First-principles data

r2SCAN predicts that trigonal PdAg$_{5}$Sn$_{2}$ (space group No. 156) has a unit cell dimension a of 3.104 Å and a lattice parameter c of 18.30 Å.
HSE06 predicts that orthorhombic SrNi$_{2}$ZnF$_{8}$ (space group No. 65) has a unit cell dimension a of 6.828 Å, a b of 7.084 Å, a lattice parameter c of 6.566 Å, a theoretical density of 4.417 g/cc, an avg. NN distance r$_{NN}$ of 2.052 Å and a minimum distance between any two atoms of 1.988 Å.